Calculated properties

| compound | space group | system | functional | remark | result |
|---|---|---|---|---|---|
| adsorbate-free Mo(110) | - | C atom (bonded to H and 2 C, and to 2 Mo of the surface; C-C 1.52 Å, C-surface Mo 2.36 to 2.41 Å) of intact adsorbed CoCp2, coverage 0.89 per nm² | PBEsol ΔSCF on r2SCAN+rVV10 geometries | its lab check passed, but had no case like this; partly dissociated, with a bond stretched by over 18% | binding energy of the C 1s photoemission line (zero at the Fermi level, calibrated using one measured line) 284.59 eV |
| 2H-molybdenum disulfide | P63/mmc | titanium–nitrogen complex (Ti_Mo–N_S), 2H polytype, at the measured lattice, charge -1, Cs symmetry | RPBE | - | N–Ti bond length at the defect 1.977 Å |
| wurtzite BeO | P63mc | vacancy of O, net spin 1 μB at charge +1 and 0 μB at charge 0 | HISS | such barriers missed their lab check, and real ones can be far lower | Marcus-theory energy barrier to electron capture, initial charge +1 2.15 eV; classical hole-capture energy barrier from the crossing of the configuration-coordinate curves, initial charge 0 1.08 eV; non-radiative hole-capture barrier by Marcus theory, starting from charge state 0 1.11 eV |
| a-In–Ga–Zn–O with cation ratio In:Ga:Zn = 3:1:1 | - | In atom (bonded to 5 O; 3.19 Å from the defect) at an O vacancy (charge +2; the missing O was bonded to 2 In and 1 Ga; nearest metals Ga at 2.1 Å, In at 2.2 Å, In at 2.3 Å, In at 3.2 Å and Zn at 3.3 Å) | r2SCAN | such values missed their lab check, which had only other elements; a learned potential made the glass; includes a lasting rearrangement of the glass | ¹¹⁵In NQCC (C_Q) 155 MHz; quadrupolar asymmetry parameter ηQ 0.81 |
| cubic indium oxide | - | interstitial fluorine (F_i), charge 0, C1 symmetry, local vibrational mode: the 2nd highest of 2, in a phonon gap | r2SCAN | its lab check passed, but had no case like this | harmonic frequency 276 cm^-1 |
| a-InGaO (In:Ga = 2:1) | - | O atom (neighbours Ga at 1.95 Å (which has 5 O), In at 2.13 Å (6 O), In at 2.16 Å (6 O), In at 2.22 Å (6 O)), defect-free, quenched sample 7 | HSE06 ΔSCF on r2SCAN geometries | not checked against measurements; a learned potential made the glass | O 1s binding energy relative to the average for oxygen in the defect-free film 0.19 eV |
| ordered Sc0.125Al0.875N | Cm | rhenium on the aluminum site (Re_Al), an ordered alloy, on the 2a site with 4 N neighbours at a mean 1.91 Å | HSE06 | - | ZPL energy for electron capture by the +2 charge state 3.05 eV; relaxation energy for electron capture in charge state +2 0.66 eV; average phonon energy ⟨ħω⟩ for electron trapping at a defect of charge +2 85 meV; lower bound on the Huang–Rhys factor S for electron capture in charge state +2 7.7; classical activation energy for non-radiative electron capture by a centre of charge +2 2.18 eV; PL peak position for radiative electron capture by the +2 charge state 2.40 eV |
| a C dangling bond (backed by three Si) near the interface of SiO2 on the polar faces of 4H-SiC (model 3) | - | 0.7 Å into the 4H-SiC from interface 2, the C face, (000-1), of 4H-SiC against SiO2, total charge 0, reaction: C• + H2 → C-H + H | RPBE | one path at one site in one model; the same calculation in HSE06 missed its lab check | ΔETS vs. DB⁰ + H2(g) 0.66 eV; energy of the final state with respect to the neutral dangling bond plus free H2 0.58 eV; ΔE_rxn (separated reactants → separated products) 0.29 eV |
| OsAl | Pm-3m | palladium diffusion by exchange with a vacancy, on Os's site, paired with a vacancy of Os | r2SCAN | this method missed its lab check; an upper bound | extrinsic diffusion activation energy (fixed vacancy concentration) 2.84 eV |
| GaAs (gallium arsenide) | F-43m | S_As at the As core of the Frank partial bounding an intrinsic stacking fault, Burgers vector 1/3⟨111⟩, line along ⟨110⟩, fault plane (111), lowest core structure found, one defect per 16.0 Å of line | HSE06 on r2SCAN geometries | the same calculation in r2SCAN missed its lab check in Si; the clean core has a lower form, which was corrected for; includes the potential of a charged line, which depends on the cell | binding energy to the dislocation in charge state +1 (positive = attractive) 0.85 eV |
| TiB2 (titanium diboride) | P6/mmm | V_Ti–F complex, F next to 1 B | r2SCAN | - | ħω_min of the three F normal modes (frozen host) 43 meV; intermediate ħω of the three localized F modes in a rigid host lattice 46 meV; vibrational quantum hν of F in a rigid host (stiffest of three modes) 57 meV |
| a-InZnO (In:Zn = 1:1) | - | In atom (bonded to 5 O and 1 H; to 5 O without the defect; 1.92 Å from the defect) at interstitial H (charge -1; as H on metal; nearest metals Zn at 1.7 Å, In at 1.9 Å, Zn at 2.9 Å, Zn at 3.3 Å and Zn at 3.4 Å) | r2SCAN | not checked against measurements; a learned potential made the glass; usually not the lowest form at this charge; includes a lasting rearrangement of the glass; without the cell's charged background, about 0.2 eV higher per unit of positive charge; with the core hole its sign may differ | In 1s binding energy shift without final-state effects, relative to the In average in the defect-free film 0.15 eV; initial-state In 1s core-level binding energy shift relative to the same atom in the defect-free structure -0.09 eV |
| hydroxylated (001) face of anatase-phase TiO2 bearing 4.7 terminal OH groups per square nanometer | - | surface Ti atom (bonded to 5 O, and to I of the adsorbate; 1.5 Å below the adsorbate-free surface's top heavy atom) beside reacted SiH2I2 (split into H2ISi (on O) and I (on Ti)), coverage 0.78 per nm² | PBEsol ΔSCF on r2SCAN+rVV10 geometries | its lab check passed, but had no case like this; the real surface's full reconstruction is left out; its calibration, in a metal, may not carry over; other products may be lower; less sure for a transition metal in a compound | Ti 2p3/2 core ionization energy (relative to the vacuum level of the surface with no adsorbate, calibrated using one experimental peak) 462.63 eV |
| hydroxylated monoclinic ZrO2(-111), with 4.5 bridging OH per nm² | - | S atom (bonded to H and C, and to Zr of the surface; donating an H bond to O) of intact adsorbed MeSH, coverage 0.75 per nm² | HSE06 ΔSCF on r2SCAN+rVV10 geometries | its lab check passed, but had no case like this; at best metastable, as a reacted form is lower | S 2p3/2 core ionization energy (relative to the vacuum level of the surface with no adsorbate, calibrated using one experimental peak) 168.60 eV |
| OH-terminated α-cristobalite SiO2(101) with 4.9 OH nm⁻² as single silanols | - | reaction O-H* + SiMe(OMe)3 + H2O → O-SiMe(OMe)2* + MeOH + H2O (first ligand exchange), 1.63 nm² cell | HSE06-D3(BJ)//r2SCAN+rVV10 | r2SCAN+rVV10 missed its lab check on barriers | E(TS) − E(adsorbed reactants) 1.41 eV; transition state energy ETS referenced to the non-interacting reactants -0.43 eV; Ea,rev (from adsorbed products) 1.38 eV; overall barrier height including desorption, max(Ej − Ei) over all states i and later states j 1.41 eV |
| TaSi2 | P6222 | Cd migration by the interstitial mechanism | r2SCAN | - | magnetic moment of Cd at the transition state 0 μ_B; relaxation volume at the saddle point 27.1 Å^3; minimum Cd-Si distance at the transition state 2.33 Å; minimum Cd-Ta distance at the transition state 2.61 Å |
| O2* → 2 O* on CO-precovered Ru(0001) (5.9 CO/nm²) | - | 1.02 nm² cell | rev-vdW-DF2 | this method missed its lab check on clean surfaces' barriers; any barrier to entering the layer is left out; no saddle, as the path falls straight to the products | peak energy of the proposed reaction pathway with respect to the gaseous reactant -2.18 eV |
| AlAs | F-43m | in tension along [210], other stresses relaxed | r2SCAN | - | transverse strain ε_[001] under an applied tensile strain of 15% -7.0 %; transverse strain ε_[001] under an applied tensile strain of 17.5% -8.5 %; transverse strain ε_[001] under an applied tensile strain of 20% -10.0 %; transverse strain ε_[001] under an applied tensile strain of 22.5% -11.7 %; transverse strain ε_[001] under an applied tensile strain of 25% -13.6 %; transverse strain ε_[001] under an applied tensile strain of 27.5% -16.1 % |
| Nb (niobium) | Im-3m | vacancy-mediated vanadium diffusion on the niobium sublattice, path: the lowest for long-range travel | PBEsol | an unconfirmed saddle; this method missed its lab check | ΔP_min, lowest principal value of the transition-state elastic dipole tensor less the orientational average of the ground-state one (P > 0 for expansion) -3.2 eV; middle principal value of the elastic dipole difference between the transition state and the orientational average of the ground state, positive for expansion 3.7 eV; largest principal value of the saddle-point elastic dipole tensor relative to the orientationally averaged ground-state dipole tensor (positive for lattice expansion) 3.7 eV |
| Si2CN4 | Aea2 | Ta on Si's site | HSE06 | spin-orbit coupling matters here, and is left out; less sure for a partly filled d or f shell; the host's gap may be too narrow; this method missed its lab check | transition level ε(0/+) measured from the VBM 3.22 eV; transition level ε(0/+) measured down from the CBM 2.56 eV |
| hydroxylated m-HfO2(001) with 7.6 bridging OH per nm² | - | reaction O-TaCl4* + H2O → O-TaCl3(OH)* + HCl (co-reactant's ligand exchange; following O-H* + TaCl5 → O-TaCl4* + HCl; the grafted Ta is bonded to two O of the surface), 1.06 nm² cell | r2SCAN+rVV10 | this method missed its lab check on barriers; a higher saddle may lie on the way; the barrier may be largely the molecule's release from another site | E(TS) − E(adsorbed reactants) 1.25 eV; transition state energy ETS referenced to the non-interacting reactants -0.01 eV; backward barrier from an intermediate 0.45 eV |
| an antiparallel bilayer of H-WTe2 on ZrS2 with its upper layer shifted 1/6 of the cell's long diagonal from AbC CbC stacking | - | sites lettered from the bottom, anions in capitals, strained to a common lattice, AbC AcA is at 1/3 | r2SCAN+rVV10 | not checked against measurements; rough, as the gap is nearly or fully closed | energy relative to AbC AcA stacking 53.44 meV per unit cell; d_int (distance between the layers' facing atomic planes) 3.575 Å; potential step (top vacuum minus bottom vacuum) 463.5 mV |
| cyclic CH2CH2CH2CHCH adsorbed on the Ir(100) surface | - | - | detailed balance with unit sticking on r2SCAN+rVV10//rev-vdW-DF2 | the same calculation in rev-vdW-DF2 missed its lab check on binding energies | log10 of the thermal desorption rate constant k_des in s⁻¹ at 200 °C -5.2; log10 of the thermal desorption rate constant k_des in s⁻¹ at 300 °C -1.1; log10 of the thermal desorption rate constant k_des in s⁻¹ at 400 °C 1.6 |
| interstitial O near the a-HfO2/a-In3GaZn2O8 interface | - | 1.0 Å into the amorphous HfO2 from interface 1, bonded to 2 Hf + 1 O + 1 Zn at charge +2, bonded to 1 Hf + 1 In + 1 Zn at charge -2 | HSE06 | one site in one model; shallow levels aren't counted; includes a wider rearrangement of the stack; the defect moves or rebonds away from this site | equilibrium charge state for EF = E_VBM of a-In3GaZn2O8 2 e; stable charge state at the CBM of amorphous In3GaZn2O8 -2 e |